Compound	Case	Functional	Distance from the Er atom to its nearest neighbour, C (charge +2) [Å]	Displacement of the Er atom from the lattice site (charge +2) [Å]	Distance from the Er atom to its nearest neighbour, C (charge +1) [Å]	Displacement of the Er atom from the lattice site (charge +1) [Å]	Distance from the Er atom to its nearest neighbour, C (charge 0) [Å]	Displacement of the Er atom from the lattice site (charge 0) [Å]
cubic diamond (carbon)	erbium on a lattice site	DD-RSH-CAM	1.91	0.39	1.88	0.44	1.92	0.31